DFT results

HSE12s run on InBi3Se6 (space group Cmc2_1) finished: theoretical smallest direct gap = 1.410 eV
HSE06 run on (11-20)-oriented ordered Cd0.2Hg0.4Zn0.4Se surface (space group R3m), 6.3 Å thick film finished: theoretical smallest direct gap = 2.027 eV
HSE06 run on (001)-oriented SnGe2 surface (space group I4_1/amd), H-terminated 9.0 Å slab finished: theoretical smallest direct gap = 1.361 eV
HSE06 run on (100)-oriented dibarium trisilicate surface (space group P2_1/c), 12.4 Å thick film finished: theoretical smallest direct gap = 5.314 eV
sX-LDA run on MgCd2Te3 (space group Cmc21) finished: theoretical smallest direct gap = 1.682 eV
TM run on AlGa3Sc2N6 (space group Cmmm) finished: theoretical smallest direct gap = 1.082 eV
LDA run on (100)-oriented BiBaS2F surface (space group P4/nmm), 8.4 Å thick film finished: theoretical smallest direct gap = 1.008 eV
HSE06 run on (100)-oriented SnAg2S2Se surface (space group Cmc2_1), 18.3 Å thick film finished: theoretical smallest direct gap = 1.551 eV
r2SCAN run on InGa4Sb5 (space group Imm2) finished: theoretical smallest direct gap = 0.213 eV
r2SCAN+D3(BJ) run on alpha-cristobalite germania finished: theoretical smallest direct gap = 4.147 eV; vs measured: GeO2 (rutile, P42/mnm): band gap = 4.68 eV
PBEsol run on AgCuHgSiS4 (space group I-4), (100) surface, 5.5 Å film finished: theoretical smallest direct gap = 1.283 eV
rVV10 run on (010)-oriented anticotunnite lithium sulphide surface, 3.8 Å thick film finished: theoretical smallest direct gap = 2.436 eV